Formula  Space group  System  Method  Remark  Result
coloradoite (mercury telluride)  -  +1.6% uniaxial strain along [110]  MACE-MPA-0 (machine-learned potential)  -  strain energy 1.185 meV/atom; uniaxial stress σ (positive in tension) 0.645 GPa
CoNiAl2  Pm, #6  +0.8% biaxial strain in the (001) plane  PET-OMat-S (machine-learned potential)  -  strain energy 1.470 meV/atom; avg. in-plane stress (+ = tension) 2.302 GPa
SnGe2N4  Pm  -2.25% uniaxial strain along [100], other dimensions held  MACE-MPA-0 (machine-learned potential)  -  strain energy 3.333 meV/atom; uniaxial stress σ (positive in tension) -3.384 GPa
Zr6CoAl2  P-62m  +3% uniaxial strain along [11-20]  EAM (force field)  doubtful: it relaxed to a cell whose proportions differ from the given one's by over 8%  strain energy 3.795 meV/atom; uniaxial stress σ (positive in tension) 1.869 GPa
TaPbSe2  P-6m2, #187  -2% uniaxial strain along [11-20]  DFT (LDA)  doubtful  strain energy 3.598 meV/atom
quartz (silica)  P3221, #154  +1% uniaxial strain along [0001]  rigid-ion Morse (force field)  -  strain energy 0.402 meV/atom; uniaxial stress σ (positive in tension) 0.987 GPa
Ta3TiSi8  C222, #21  +1.2% uniaxial strain along [010]  MACE-MPA-0 (machine-learned potential)  -  strain energy 2.336 meV/atom; uniaxial stress σ (positive in tension) 4.278 GPa
Ga6P5As  P3m1  +2% biaxial strain in the (0001) plane, other dimensions held  DFT-PBE  -  strain energy 9.494 meV/atom; avg. in-plane stress (+ = tension) 3.421 GPa
TiV2NbO8  C2/m, #12  +2.4% biaxial strain in the (010) plane  MACE-MPA-0 (machine-learned potential)  -  strain energy 9.570 meV/atom; avg. in-plane stress (+ = tension) 5.682 GPa
NiAs-type MoN  P63/mmc  +1% uniaxial strain along [1-100]  DFT-PBE  -  strain energy 1.335 meV/atom; uniaxial stress σ (positive in tension) 4.530 GPa
Al3V3N8  R-3m, #166  -3% biaxial strain in the (0001) plane  DFT-PBE  -  strain energy 24.35 meV/atom; avg. in-plane stress (+ = tension) -13.30 GPa
MoSe2  -  sheet, +1% uniaxial strain along a shortest lattice vector  GFN1-xTB (tight binding)  -  strain energy 0.740 meV/atom; 2D uniaxial stress σ (positive in tension) 0.719 N/m